DFT results

non-crystalline (SiO2)0.675(La2O3)0.25(ZrO2)0.075 by r²SCAN+rVV10 (remark: a learned potential made the glass) -> material density 4.38 g/cm³
non-crystalline (In2O3)0.613(SiO2)0.21(SnO2)0.097(WO3)0.081 by r²SCAN+rVV10 (remark: a learned potential made the glass) -> electronic dielectric constant ε_el 4.12, static relative permittivity 14.5
non-crystalline Ge32As28Se40 by r²SCAN+rVV10 (remark: a learned potential made the glass; its conductivities tend to be high) -> Cahill-Watson-Pohl minimum thermal conductivity at T = 300 K 0.34 W/mK, high-temperature limit of the Cahill-Pohl minimum thermal conductivity 0.35 W/mK, longitudinal speed of sound 2.70 km/s, shear wave speed 1.50 km/s
amorphous Co62P24B14 by DFT-r2SCAN (remark: a learned potential made the glass; this method failed its lab check) -> κ_ph at 300 K 0.79 W/mK
non-crystalline (In2O3)0.408(SnO2)0.592 by r²SCAN+rVV10 (remark: a learned potential made the glass) -> material density 6.77 g/cm³
non-crystalline Si0.61Al0.34Sc0.05O1.14N0.443 by DFT-HSE06 (remark: a learned potential made the glass) -> computed band gap including tail states 4.598 eV
non-crystalline Ta28.57O71.43 (at.%), B substituting for Ta, site average by DFT-HSE06 (remark: this method missed its lab check; a learned potential made the glass; only 3 of 6 sites gave a value) -> vertical transition level (-1 → -2) relative to the valence band maximum 3.00 eV, unrelaxed charge transition level, energy below E_CBM, -1 → -2 in the -1 geometry 1.83 eV
non-crystalline (Nb2O5)0.381(GeO2)0.254(TiO2)0.254(La2O3)0.112 by r²SCAN+rVV10 (remark: a learned potential made the glass) -> material density 4.634 g/cm³, Young's modulus 75.473 GPa, avg. CN of cations 5.712, mean bond distance 2.052 Å, formation energy -2.890 eV per atom
amorphous As5Se86Te9 by r²SCAN+rVV10 (remark: a learned potential made the glass) -> average BEC of As 1.64 e, average BEC of Se -0.19 e, average BEC of Te 0.90 e
non-crystalline (SnO2)0.438(In2O3)0.183(SiO2)0.272(HfO2)0.107 by r²SCAN+rVV10 (remark: a learned potential made the glass) -> harmonic heat capacity at 500 K 0.469 kJ/(kg K), harmonic heat capacity at 600 K 0.487 kJ/(kg K)
non-crystalline Ge33.33O66.67 (at.%), In substituting for Ge by DFT-HSE06 (remark: this method failed its lab check; a learned potential made the glass) -> standard deviation of the (0/-1) charge transition level above the VBM across sites 0.12 eV
non-crystalline (La2O3)0.325(TiO2)0.305(ZrO2)0.212(HfO2)0.159 by r²SCAN+rVV10 (remark: a learned potential made the glass) -> electronic dielectric constant ε_el 4.49, static relative permittivity 22.4